{"formula": "Ag3MnBr2Cl6", "sg": "P-1", "xc": "r2SCAN+U+rVV10", "4d-projected electron count per Ag site in the occupied bands": 9.7, "occupied Ag 4d band center relative to the Fermi level [eV]": -3.10, "3d-projected electron count per Mn site in the occupied bands": 5.1, "occupied Mn 3d band center relative to the Fermi level [eV]": -4.31, "4p-projected electron count per Br site in the occupied bands": 5.4, "occupied Br 4p band center relative to the Fermi level [eV]": -2.30}
{"formula": "LaAuIn2", "sg": "Cmcm", "xc": "r²SCAN", "principal EFG component V_zz at the Au site [×10²¹ V/m²]": 6.40, "asymmetry parameter η of the Au EFG tensor": 0.43}